Computed values

crystal  symmetry  case  theory  calculated band gap [eV]  measured
Bi$_4$SeS$_3$Cl$_4$  Pm, no. 6  -  r2SCAN+D4  2.13  -
intermetallic BaMgPdAl  R3m, no. 160  (11-20) surface plane, film thickness 8.9 Å  DFT (PBEsol)  0.00  -
InGa$_2$B$_2$Sb$_5$  R3m, no. 160  (11-20) surface plane, film thickness 6.1 Å  r2SCAN meta-GGA  0.00  -
intermetallic MnNi$_2$  I4$_1$/amd, no. 141  (001) surface plane, film thickness 16.2 Å  DFT-LDA  0.00  -
1T-PtSe2  P-3m1  -  HSE06+D3(BJ)  0.00  PtSe2 (1T, P-3m1): band gap 0.62 eV (film, bilayer, scanning tunneling spectroscopy)
intermetallic La$_6$Ag$_5$Al  -  slab cut parallel to the (010) plane, around 8 Å thick, {110} surface in the parent cubic setting, substitutional Mg on the outermost Ag sites  HSE06 hybrid DFT  0.00  -
indium titanium fluoride InTiF$_5$  Imm2, no. 44  (010) surface plane, film thickness 8.9 Å  HSE06 hybrid DFT  2.64  -
mercury bismuth arsenide HgBiAs  R3m, no. 160  (11-20) surface plane, film thickness 10.0 Å  HSE06 hybrid DFT  0.76  -